DFT results

When neutral interstitial H (H<sub>i</sub>) in Zr<sub>7</sub>Te (space group Fm-3m) (cell size N<sub>atoms</sub> = 32) is calculated with r²SCAN, the maximum atomic displacement in the host lattice is 0.116 Å. We ran r²SCAN on neutral interstitial O (O<sub>i</sub>) in diyttrium carbide electride (space group R-3m) (cell size N<sub>atoms</sub> = 36) and found that its maximum atomic displacement in the host lattice is 0.139 Å. When a neutral O vacancy defect (Vac<sub>O</sub>) (next to 1 Ir) in IrBa<sub>2</sub>O<sub>4</sub> (space group I4/mmm) (cell size N<sub>atoms</sub> = 35) is calculated with r²SCAN, the maximum atomic displacement in the host lattice is 0.226 Å. We ran r²SCAN on a neutral native F interstitial (F<sub>i</sub>) in elpasolite CrNaK<sub>2</sub>F<sub>6</sub> (cell size N<sub>atoms</sub> = 30) and found that its maximum atomic displacement in the host lattice is 1.068 Å. When a neutral native O interstitial (O<sub>i</sub>) in Hf<sub>4</sub>O (space group Pm-3m) (cell size N<sub>atoms</sub> = 40) is calculated with r²SCAN, the maximum atomic displacement in the host lattice is 0.032 Å. We ran r²SCAN on a neutral Ca vacancy defect (Vac<sub>Ca</sub>) (site 2 of 4) in PtRhCa<sub>6</sub> (space group Amm2) (cell size N<sub>atoms</sub> = 24) and found that its maximum atomic displacement in the host lattice is 0.238 Å. When a neutral native Cu interstitial (Cu<sub>i</sub>) in Al<sub>5</sub>Cu<sub>2</sub>AgCo<sub>2</sub> (space group Cm) (cell size N<sub>atoms</sub> = 30) is calculated with r²SCAN, the maximum atomic displacement in the host lattice is 0.309 Å. When neutral interstitial H (H<sub>i</sub>) in TiW<sub>2</sub>HfO<sub>8</sub> (space group Cmm2) (cell size N<sub>atoms</sub> = 24) is calculated with r²SCAN, the maximum atomic displacement in the host lattice is 0.380 Å. We ran PBEsol on neutral interstitial H (H<sub>i</sub>) in GaFeMnCr (space group F-43m) (cell size N<sub>atoms</sub> = 32) and found that its maximum atomic displacement in the host lattice is 0.242 Å. We ran r²SCAN on neutral interstitial O (O<sub>i</sub>) in Cu<sub>5</sub>Pd<sub>5</sub>B<sub>2</sub> (space group F-43m) (cell size N<sub>atoms</sub> = 24) and found that its maximum atomic displacement in the host lattice is 0.267 Å. We ran r²SCAN on a neutral native K interstitial (K<sub>i</sub>) in Au<sub>2</sub>TlKTe<sub>2</sub> (space group P-3m1) (cell size N<sub>atoms</sub> = 24) and found that its maximum atomic displacement in the host lattice is 0.917 Å. When a neutral Ta vacancy in TaIrSi (space group Pnma) (24-atom cell) is calculated with r²SCAN, the maximum atomic displacement in the host lattice is 0.150 Å.